compound	case	theory	remark	ω_harm (intensity-weighted mean) [cm⁻¹]
amorphous Si3N4 surface carrying 4.3 × 10¹⁴ NH2/cm² and 4.3 × 10¹⁴ NH/cm²	band of the rock of CH3 bonded to N (the 3rd highest in wavenumber of 4 such; 3 modes per cell) at the reacting site after the step N-H* + Hf(NMe2)4 → N-Hf(NMe2)3* + HNMe2, cell covering 1.2 square nanometres	rev-vdW-DF2	such values missed their lab check in r2SCAN+rVV10; one small patch, and a learned potential made the glass; the product may have lower forms	1118